DFT results

* Mg₂Si in Fm3̄m, no. 225, +1% axial strain in the [111] direction: PBEsol incompressibility 55 GPa [lab value: unstrained Mg2Si (Fm-3m): bulk modulus 55 GPa (Voigt average from measured stiffnesses)]
* cubic GaAs: PBEsol incompressibility 69 GPa [lab value: bulk modulus 75.5 GPa (300 K, adiabatic)]
* TaW₂Nb in Pmmm, no. 47: PBEsol incompressibility 259 GPa
* MgPbSe2 in P4/mmm: PBEsol incompressibility 57 GPa
* CsRb₃Pd₂C₄ in Cm, no. 8: PET-OMAD-S (machine-learned potential) incompressibility 33 GPa
* PbSb2O6-type SrSb2O6 in P-31m: PET-OMAD-S (machine-learned potential) incompressibility 93 GPa
* NiAgRu₂ in I4/mmm, no. 139: PET-OMat-S (machine-learned potential) incompressibility 206 GPa
* hcp Li in P63/mmc: PBEsol incompressibility 14 GPa [lab value: Li (Im-3m): bulk modulus 11.1 GPa (293 K)]
* antiperovskite Sc₃BPb: PET-OMAD-S (machine-learned potential) incompressibility 80 GPa
* zincblende InP in F4̄3m, no. 216, at a pressure of 2 GPa: PET-OMAD-S (machine-learned potential) incompressibility 75 GPa [lab value: InP (zincblende, F-43m) at ambient pressure: bulk modulus 71.1 GPa (single crystal, 300 K, from measured elastic constants, ultrasonic wave velocities)]
* NbIr in P4/mmm, no. 123: PBEsol incompressibility 283 GPa [lab value: bulk modulus 301 GPa (CuAu type)]
* Y4Cd3Hg in Im-3m: PBEsol incompressibility 67 GPa